Formula; Space group; Case; Method; Remark; Result
polar o-Hf0.5Zr0.5O2 with 3.12% of the cations replaced by Sr and 1.56% of the O sites left vacant as compensation; -; (111) film, ε_xx = ε_yy = -2%, single SQS cell (Zr16Hf15SrO63); r2SCAN+rVV10; -; mean polar displacement of the anions from their fluorite sites 0.293 Å
a-HfO2-coated MoS2 monolayer; -; "O dangling bond (backed by three Hf) (charge +1; 1.5 Å into the amorphous HfO2 from the interface; nearest its centre are O at 0.0 Å, O at 1.5 Å and Hf at 2.2 Å) in a stack"; PBEsol on HSE06+D3(BJ) geometries; "atoms' shifts narrowly missed their lab check; one small model of the interface; the defect has rebonded away from its first site"; "initial-state O 1s binding-energy shift caused by the defect (one atom 2.9 Å from the defect's centre, the higher in value of 2 sorts there) 0.45 eV; initial-state Hf 4f binding-energy shift caused by the defect (one atom 3.0 Å from the defect's centre) 0.37 eV; initial-state S 2p binding-energy shift caused by the defect (one atom 3.1 Å from the defect's centre) -0.03 eV; initial-state O 1s binding-energy shift caused by the defect (one atom 3.1 Å from the defect's centre) 0.58 eV; initial-state O 1s binding-energy shift caused by the defect (one atom 3.2 Å from the defect's centre) 0.34 eV; initial-state Hf 4f binding-energy shift caused by the defect (one atom 3.4 Å from the defect's centre) 0.51 eV"
AlN; -; (B(Al) + N(i)) complex, charge +2, Cs symmetry, local vibrational mode: the highest of 5, shared by the defect's N and B; PBEsol at r2SCAN's lattice; -; harmonic wavenumber 1340 cm-1
rock salt-type ZnS:Ca (41.7% of cations); -; fully relaxed, single Zn28Ca20S48 SQS; r2SCAN+rVV10; not checked against measurements; lattice constant a 5.414 Å
near-interfacial O_i defect in an a-ZrO2/a-Al2O3 stack; -; z = 2.6 Å into a-Al2O3 (z = 0 at interface 2), bonding neighbors: q = +2, 2 Al + 1 O, and q = -2, 3 Al; TASK; "one site in one model; one charge is only metastable; the glass itself may hold the carrier; the same calculation in HSE06 missed its lab check"; transition level above valence band of amorphous ZrO2 (+1/0) 0.23 eV
bare β-Si3N4(10-10); -; reacted HCl (split into Cl (on Si) and H (on N)), coverage 0.76 per nm²; r2SCAN on r2SCAN+rVV10 geometries; other products may be lower; shift of the vacuum level by the adsorbate (relative to the adsorbate-free surface) -0.14 eV
the gas-phase protolysis Ti(CH3CH(CH3)O)4 + CH3OH → Ti(CH3CH(CH3)O)3(CH3O) + CH3CH(CH3)OH; -; -; PBE0-D3(BJ)//ωB97X-D3(BJ); the same calculation in ωB97M-V missed its lab check on transition metals' reaction enthalpies; reaction enthalpy at 298 K 4.7 kJ/mol
InGaZnO4 (R3m) with La on 11.1% of the Zn sites (1.4×10²¹ cm⁻³); -; crystal with Ga and Zn in separate layers, periodic array of neutral dopants, at the undoped r2SCAN lattice, no spin-orbit coupling; HSE06 on r2SCAN geometries; not checked against measurements; Fermi level above the conduction band edge 1.336 eV
NiSi2; Fm-3m; random distribution of F on the Si sublattice, 2.9 defects per 100 lattice sites, i.e. 4% of the Si sublattice, static lattice, directionally averaged; LDA + Kubo-Greenwood on PBEsol geometries; "many defects may have changed form on relaxing; not fully relaxed"; "residual resistivity 69.2 μΩ cm; residual resistivity per defect concentration 24 μΩ cm per % of sites"
amorphous indium-zinc oxide (2:1 In:Zn); -; "O atom (bonded to 3 In; 3.39 Å from the defect) at an O vacancy holding two H (charge +2; as one H on metal and a hydroxyl; the missing O was bonded to 4 In; nearest metals In at 1.9 Å, In at 2.4 Å, In at 2.5 Å, In at 2.9 Å and Zn at 3.5 Å)"; r2SCAN; "such values missed their lab check; a learned potential made the glass"; "quadrupole coupling C_Q of ¹⁷O 5.48 MHz; field-gradient asymmetry η 0.41"
In-Ga-Zn oxide (amorphous, 5:1:3 metal atomic ratio); -; "O atom (bonded to 3 In and 1 Zn; to 4 In and 1 Zn without the defect; 3.01 Å from the defect) at an O vacancy (charge 0; the missing O was bonded to 2 In and 2 Zn; nearest metals Zn at 1.5 Å, In at 1.9 Å, In at 2.0 Å, Zn at 2.9 Å and Zn at 3.5 Å)"; r2SCAN; "such values missed their lab check; a learned potential made the glass; the structure isn't a minimum in HSE06"; "quadrupole coupling C_Q of ¹⁷O 2.92 MHz; field-gradient asymmetry η 0.38"
ZrSi2; Cmcm; Ca dissolved, chemical-potential range limited by precipitation of the pure elements or by vacancies forming spontaneously, without other compounds as competing phases; PBEsol on r2SCAN geometries; the same calculation in r2SCAN missed its lab check; "equilibrium activation energy of diffusion by Si vacancies, from its most stable site (Zr-rich) 0.75 eV; equilibrium activation energy of diffusion by Si vacancies, from its most stable site (Si-rich) 4.65 eV"
low quartz (SiO2); -; (C(Si) + F(i)) complex, net spin moment: 0 μB for charge +1, 1 μB for charge 0; DD-r2SCAN; "the same atoms are lower as another defect; it has rearranged away from the named sites"; "transition level above valence band (+1/0) 4.44 eV; transition level below conduction band (+1/0) 6.14 eV"
Ge; -; point defect Cu(Ge), at the measured lattice, charge 0, spin 1/2, about Cs symmetry, nucleus: Ge with 4 Ge at 2.45 to 2.47 Å, 6.12 Å from the atom with the most spin, mean of 4 alike; r2SCAN on HSE06 geometries; "probably depends on the cell's size; sensitive to the k-mesh; the isotropic part lacks core polarization"; "isotropic ⁷³Ge hyperfine coupling a -2.82 MHz; axial ⁷³Ge hyperfine coupling b (A∥ = a + 2b) -1.07 MHz"
reaction Co(tmeda)Cl2* → CoCl2* + tmeda* on Co/Si-terminated CoSi2(110); -; tmeda: tetramethylethylenediamine; rev-vdW-DF2; this method puts whole depositions too far uphill; reaction energy (each species adsorbed separately) -0.47 eV
α-Al2O3; -; point defect Ca(Al), charge +2, spin 3/2, about C3 symmetry, nucleus: Al with 6 O at 1.82 to 1.99 Å, 3.25 Å from the atom with the most spin, mean of 3 alike; HSE06; "the ground state is unsure; the isotropic part lacks core polarization"; "principal ²⁷Al hyperfine value (smallest in size) -3.39 MHz; principal ²⁷Al hyperfine value (middle in size) -4.00 MHz; principal ²⁷Al hyperfine value (largest in size) -4.40 MHz"
V_As near the In0.5Al0.5As/In0.5Ga0.5As(001) interface, with the In0.5Al0.5As pseudomorphic; -; 6.6 Å into the In0.5Ga0.5As from interface 1, at a site bonded to 2 Ga + 2 In, Fermi level at the VBM of In0.5Ga0.5As, against grey As; r2SCAN; "one site in one model; not converged with the cell's size; not checked against measurements"; formation energy (charge -1) 3.23 eV
α-phase AlF3(11-20); -; ligand transfer F* + B(CH3)3 → CH3* + BF(CH3)2, which hands CH3 to a top Al atom (originally bonded to 5 F), surface area of 1.39 nm² per cell; r2SCAN+rVV10; -; length of the new C-Al bond in the product 1.93 Å
metal–insulator–metal stack of o-Hf0.5Zr0.5O2 and two W(001) contacts, enriched in oxygen by 6.0 atoms per nm²; -; "Hf atom (bonded to 6 O at 2.02 to 2.71 Å and 1 N at 2.14 Å; bonded to the added N; 3.0 Å into the orthorhombic Hf0.5Zr0.5O2 from the electrode's outer plane that the polarization points away from) at N on O's site (1.3 Å outside the electrode's outer plane that the polarization points away from) in a stack"; PBEsol ΔSCF on r2SCAN geometries; "atoms' shifts narrowly missed their lab check; one small model of the interface; the stack has a lower, rebuilt form; the shift's zero is unsure by a few tenths of an eV; the frozen core made Hf's shifts 21% too large in test molecules"; "core-level Hf 4f binding-energy shift (relative to the mean line 3 to 5.5 Å from the metal in the orthorhombic Hf0.5Zr0.5O2 without the defect) -0.39 eV; initial-state part of the Hf 4f shift (relative to the mean line 3 to 5.5 Å from the metal in the orthorhombic Hf0.5Zr0.5O2 without the defect) -0.27 eV; final-state (screening) part of the Hf 4f shift (relative to the mean line 3 to 5.5 Å from the metal in the orthorhombic Hf0.5Zr0.5O2 without the defect) -0.12 eV"
amorphous In-Ga-Zn oxide (In:Ga:Zn = 3:2:1); -; O atom (bonded to 3 In and 1 Ga at 1.95 to 2.56 Å), defect-free, quenched sample 5; r2SCAN with semicore states; "such values missed their lab check; a learned potential made the glass"; quadrupole coupling C_Q of ¹⁷O -2.00 MHz
Si on Ga's site near the interface of SiO2 on the polar faces of GaN; -; 3.3 Å into the GaN from interface 1, the Ga face, (0001), of GaN against SiO2; HSE06; "one site in one model; one charge is only metastable; this method missed its lab check"; transition level above valence band of GaN (0/-1) 3.60 eV
ZnO; P6_3mc; wurtzite-type, uniaxial deformation normal to (0001) without Poisson relaxation; RPBE; not checked against measurements; "ideal strength in uniaxial strain (first peak of the true stress) 15.7 GPa; engineering tensile strain at the peak stress 11.1 %"
bilayer of MoSSe (S-Mo-Se from the bottom) on MoSSe (Se-Mo-S from the bottom) in AbA AbA stacking; -; 1 GPa pressure applied perpendicular to the layers, first letter is the lowest site, anion sites in capitals; rev-vdW-DF2; "not checked against measurements; sensitive to the choice of valence shells"; "energy (enthalpy) relative to AbA BcB stacking 113.95 meV per unit cell; interlayer spacing between the facing atomic planes 3.481 Å"
hydroxylated monoclinic HfO2(001), with 7.6 bridging OH per nm²; -; "F atom (bonded to Si; F-Si 1.64 Å) of intact adsorbed SiF4, coverage 0.95 per nm²"; r2SCAN+rVV10; -; height above the adsorbate-free surface's top heavy atom 1.7 Å
gaseous RuH(chd)F(CO)2; -; chd: 1,3-cyclohexadiene; ωB97X-D3(BJ); -; dipole moment 3.94 D
InAl3As4; P-43m; point defect W(i), chemically ordered alloy, elemental reservoirs (Δμ_i = 0 for all species); r2SCAN with HSE06 band edges; "a lower state may be missing; not checked against measurements"; "formation energy with Fermi level in mid gap 4.70 eV; most stable charge with Fermi level in mid gap 1 e"
the reaction MoO2Br2* → MoO2Br* + Br* on Si-terminated Mo3Si(110) precovered with 17.7 Mo per nm²; -; 1.35 nm² cell; rev-vdW-DF2; this method missed its lab check on clean surfaces' barriers; energy of the transition state relative to the gas-phase reactant -7.48 eV
bare Al(111); -; ordered monolayer of the carboxylic acid C12H22O2 (R-COOH → RCOO* + ½ H2, R = undec-10-enyl), 3.63 molecules per nm², 1 per cell; r2SCAN+rVV10 on rev-vdW-DF2 geometries; not checked against measurements; work function of the uncoated surface 4.17 eV
wurtzite Al0.67Sc0.33N co-doped with Ca (8.33% of cation sites) and Ti (8.33% of cation sites); -; fully relaxed, single Al24Sc16Ti4Ca4N48 SQS; r2SCAN+rVV10; this method missed its lab check; "optical permittivity perpendicular to c 5.43; optical permittivity along c 5.72"
rutile GeO2; -; (N(O) + H(i)) complex, charge state 0, Cs symmetry; r2SCAN; -; "distance H···O (to the nearest acceptor that the defect's H faces) 1.977 Å; bond length N-H (at the defect) 1.018 Å; net spin moment 0 μB"
bare r-TiO2(110) (r = rutile); -; reaction Ti(OiPr)4* + 4 H* (on O) → Ti vacancy holding 4 H + Ti(OiPr)4(g) at a top Ti atom (originally bonded to 5 O), surface area of 1.15 nm² per cell; ωB97M-V//r2SCAN+rVV10; "not checked against measurements; a state may be metastable; crowded by its periodic images; sensitive to the slab's thickness"; desorption energy of the etch product 2.54 eV
4H-SiC; P6_3mc; (Cl(C) + C(i)) complex, C(h) site, total magnetization 0 μ_B (q = +1) and 1 μ_B (q = 0), metastable structure at q = +1; HISS; "it has rearranged away from the named sites; such barriers missed their lab check, and real ones can be far lower"; "Marcus capture barrier (electron capture at charge +1) 0.07 eV; Marcus capture barrier (hole capture at charge 0) 2.05 eV"